First-principles data

Compound	Space group	System	Theory	Result
Fe21Mn2B6	Fm-3m, No. 225	(100) surface	r2SCAN	electron work function 4.19 eV
Fe3GaAl2	Pmmm	neutral Fe vacancy	r2SCAN	change in net spin moment caused by a single vacancy 2.32 μB